hexagonal Pd2Si (palladium silicide) (P-62m), carbon trapped by the silicon vacancy, the lowest of the inequivalent Si sites, C next to 6 Pd | r2SCAN | shortest C-Pd interatomic distance 2.20 Å | C offset from the closest perfect-lattice Si position (a vacancy) 0.71 Å